Simulation summary

* C2ZnN2Se2 (P21/c): DFT (LDA) (remark: doubtful: it includes the strain energy of another functional's geometry) formation energy 0.3 eV/atom
* CuAlW2O8 (P-3m1): DFT (LDA) (remark: doubtful: it includes the strain energy of another functional's geometry) formation energy -2.3 eV/atom